- SiH3N(CH2)(CH3) + CHF3 abstraction channel of the gas-phase SiH3N(CH3)2 + CF3 reaction: CCSD(T)//ωB97X-D3(BJ) (remark: the same calculation in ωB97M-V missed its lab check on activation energies) activation enthalpy at 298 K (from separated reactants, doublet path) 21.1 kJ/mol
- OOH on Me-amd-precovered Ir(111) (2.5 Me-amd/nm²), 1.61 nm² cell, Me-amd: N,N'-dimethylacetamidinate: r²SCAN+rVV10//rev-vdW-DF2 (remark: the same calculation in rev-vdW-DF2 missed its lab check on clean surfaces; an adsorbed state may be short-lived) formation energy (against H2O(g) and H2(g)) 3.06 eV